| Formula | Symmetry | Functional | Remark | Highest optical phonon frequency at Γ [cm-1] |
|---|---|---|---|---|
| MgZn₃Si₃As₆S | R3, #146 | r2SCANh | without LO-TO splitting | 409 |
| NaAlF₄ (sodium aluminum fluoride) | Cmcm, #63 | r2SCAN+rVV10 | without LO-TO splitting | 695 |
| Sc(C2H3O3N2)(OH)F | P-1 | HSE | without LO-TO splitting | 3743 |
| MgTiMoO6 | R3 | r2SCANh | without LO-TO splitting | 938 |